DFT results

[r2SCAN+rVV10] cubic potassium bismuth telluride K3BiTe3 in P213: K 3p PDOS per atom integrated over occupied states = 6.0, occupied K 3p band center relative to the valence band maximum = -13.38 eV, Bi 6s PDOS per atom integrated over occupied states = 1.9, occupied Bi 6s band center relative to the valence band maximum = -10.41 eV, Bi 6p PDOS per atom integrated over occupied states = 2.7, Te 5s PDOS per atom integrated over occupied states = 1.8
[r2SCAN+rVV10] AgAuO2 in C2/m: Ag 4d PDOS per atom integrated over occupied states = 9.8, occupied Ag 4d band center relative to the valence band maximum = -3.00 eV, Au 5d PDOS per atom integrated over occupied states = 8.8, occupied Au 5d band center relative to the valence band maximum = -4.87 eV, O 2p PDOS per atom integrated over occupied states = 4.9, occupied O 2p band center relative to the valence band maximum = -4.60 eV
[r2SCAN+U] monoclinic lutetium nickel fluoride LuNiF6 in C2/m: F 2p PDOS per atom integrated over occupied states = 5.6, occupied F 2p band center relative to the valence band maximum = -2.83 eV
[r2SCAN+rVV10] rhombohedral Y8ZnP3Te4 in R-3m: Y 4d PDOS per atom integrated over occupied states = 2.1, Zn 3d PDOS per atom integrated over occupied states = 9.9, barycentre of the filled part of the Zn 3d band referenced to the Fermi energy = -7.09 eV, P 3p PDOS per atom integrated over occupied states = 4.0, barycentre of the filled part of the P 3p band referenced to the Fermi energy = -3.18 eV, Te 5s PDOS per atom integrated over occupied states = 1.6
[r2SCAN+U+rVV10] monoclinic potassium lithium cobalt chloride KLiCoCl4 in P21/m: K 3p PDOS per atom integrated over occupied states = 6.0, occupied K 3p band center relative to the valence band maximum = -11.84 eV, Co 3d PDOS per atom integrated over occupied states = 7.2, occupied Co 3d band center relative to the valence band maximum = -2.80 eV, Cl 3p PDOS per atom integrated over occupied states = 5.7, occupied Cl 3p band center relative to the valence band maximum = -1.75 eV
[r2SCAN] Cu4Au4Ga in I4/mmm: Cu 3d PDOS per atom integrated over occupied states = 9.8, barycentre of the filled part of the Cu 3d band referenced to the Fermi energy = -2.61 eV, Au 5d PDOS per atom integrated over occupied states = 9.7, barycentre of the filled part of the Au 5d band referenced to the Fermi energy = -4.98 eV, Ga 4s PDOS per atom integrated over occupied states = 1.4, barycentre of the filled part of the Ga 4s band referenced to the Fermi energy = -7.07 eV
[r2SCAN+rVV10] monoclinic C10H8N6 in P21/c: C 2p PDOS per atom integrated over occupied states = 2.6, occupied C 2p band center relative to the valence band maximum = -5.99 eV, H 1s PDOS per atom integrated over occupied states = 0.7, occupied H 1s band center relative to the valence band maximum = -6.87 eV, N 2p PDOS per atom integrated over occupied states = 3.4, occupied N 2p band center relative to the valence band maximum = -4.56 eV
[r2SCAN] hexagonal erbium iron boride ErFe4B in P6/mmm: Er 5d PDOS per atom integrated over occupied states = 2.3, barycentre of the filled part of the Er 5d band referenced to the Fermi energy = -2.62 eV, Fe 3d PDOS per atom integrated over occupied states = 6.7, barycentre of the filled part of the Fe 3d band referenced to the Fermi energy = -2.57 eV, B 2p PDOS per atom integrated over occupied states = 2.8, barycentre of the filled part of the B 2p band referenced to the Fermi energy = -3.92 eV